Simulation summary

the gas-phase dissociation ZnH2 → ZnH + H
functional: B2GP-PLYP-D3(BJ)//ωB97X-D3(BJ)
remark: not checked against measurements
bond dissociation energy D_0: 3.26 eV

gas-phase dissociation Zr(OMe)4(CO) → Zr(OMe)4 + CO
functional: r2SCAN-D4//ωB97X-D3(BJ)
remark: not checked against measurements
bond dissociation energy D_0: 0.12 eV

gas-phase dissociation AsCl2(NHtBu) → AsCl2 + NHtBu
functional: PBE0-D3(BJ)//ωB97X-D3(BJ)
remark: not checked against measurements
bond dissociation energy D_0: 2.74 eV

gas-phase dissociation Si(OtBu) → Si + OtBu
functional: r2SCAN-D4//ωB97X-D3(BJ)
remark: not checked against measurements
bond dissociation energy D_0: 4.46 eV

gas-phase dissociation BH3(SMe2) → BH3 + Me2S
functional: CCSD(T)//ωB97X-D3(BJ)
remark: not checked against measurements
bond dissociation energy D_0: 1.04 eV

gas-phase dissociation Ru(dmbd)(CO) → Ru(dmbd) + CO, dmbd: 2,3-dimethylbutadiene
functional: r2SCAN-D4//ωB97X-D3(BJ)
remark: not checked against measurements
bond dissociation energy D_0: 2.63 eV

gas-phase dissociation TiCpCl2 → TiCpCl + Cl
functional: PBE0-D3(BJ)//ωB97X-D3(BJ)
remark: not checked against measurements
bond dissociation energy D_0: 4.41 eV

gas-phase dissociation SnH3(OMe) → SnH2(OMe) + H
functional: r2SCAN-D4//ωB97X-D3(BJ)
remark: not checked against measurements
bond dissociation energy D_0: 2.98 eV

gas-phase dissociation NiCp(allyl) → Ni(allyl) + Cp
functional: PBE0-D3(BJ)//ωB97X-D3(BJ)
remark: not checked against measurements
bond dissociation energy D_0: 3.74 eV

splitting of a free SnClI3 molecule into neutral SnClI2 and I fragments
functional: B2GP-PLYP-D3(BJ)//ωB97X-D3(BJ)
remark: not checked against measurements
bond dissociation energy D_0: 2.33 eV

gas-phase dissociation SbCl2(OEt) → SbCl(OEt) + Cl
functional: PBE0-D3(BJ)//ωB97X-D3(BJ)
remark: not checked against measurements
bond dissociation energy D_0: 3.55 eV

splitting of a free Rh(O)H molecule into neutral RhO and H fragments
functional: CCSD(T)//ωB97X-D3(BJ)
remark: not checked against measurements; some of this molecule's thresholds have a large triples correction
bond dissociation energy D_0: 2.60 eV